Simulation summary

- BN, sheet: PET-OMat-S+D3(BJ) (machine-learned potential) mean 2D Young's modulus 272.5 N/m
- Bi2 Se3, 2D form: SevenNet-l3i5 (machine-learned potential) mean 2D Young's modulus 21.76 N/m
- Au2 O4 S1, 2D form: BLYP mean 2D Young's modulus 23.05 N/m
- Nb1 Se4 W1, 2D form: MACE-MPA-0 (machine-learned potential) mean 2D Young's modulus 100.9 N/m
- Hf1 S1 Se1, 2D form: DFT-PBEsol mean 2D Young's modulus 75.75 N/m
- Ti4N4Cl3Br, sheet: PET-MAD-S 1.6 (machine-learned potential) mean 2D Young's modulus 141.9 N/m
- S2 Ti1, 2D form: DFT-PBE (remark: doubtful) mean 2D Young's modulus 62.78 N/m
- Ga1 Se1, 2D form: SevenNet-0 (machine-learned potential) mean 2D Young's modulus 51.82 N/m
- PtS2, sheet: SevenNet-l3i5 (machine-learned potential) mean 2D Young's modulus 57.63 N/m
- Se2 Ta1, 2D form: PET-OMat-S (machine-learned potential) mean 2D Young's modulus 63.48 N/m
- MgCl2, sheet: PET-OMat-S (machine-learned potential) mean 2D Young's modulus 35.90 N/m
- SnS, sheet: DFT-PBEsol mean 2D Young's modulus 33.78 N/m
- Mo1 S2, 2D form: revPBE mean 2D Young's modulus 120.5 N/m
- Mo1 S1 Te1, 2D form: CHGNet 0.3.0 (machine-learned potential) mean 2D Young's modulus 44.31 N/m
- S1 Se1 Ti1, 2D form: PET-MAD-S 1.6 (machine-learned potential) mean 2D Young's modulus 64.56 N/m
- C2 Nb1 Sb1, 2D form: SevenNet-l3i5 (machine-learned potential) mean 2D Young's modulus 110.8 N/m
- Bi1 Sc1 Se4 Sn1, 2D form: DFT-PBE mean 2D Young's modulus 80.75 N/m
- InGaS2, sheet: DFT-PBEsol mean 2D Young's modulus 67.56 N/m
- S1 Se1 W1, 2D form: revPBE mean 2D Young's modulus 123.3 N/m
- Ga1 In1 Se2, 2D form: MACE-MPA-0+D3(BJ) (machine-learned potential) mean 2D Young's modulus 57.09 N/m
- Nb2 S3 Se1, 2D form: MACE-MPA-0 (machine-learned potential) mean 2D Young's modulus 63.65 N/m
- InSe, sheet: SevenNet-0 (machine-learned potential) mean 2D Young's modulus 33.42 N/m
- S3 Zr1, 2D form: DFT-PBEsol mean 2D Young's modulus 88.50 N/m
- Sb2Te3, sheet: DFT-PBE mean 2D Young's modulus 55.65 N/m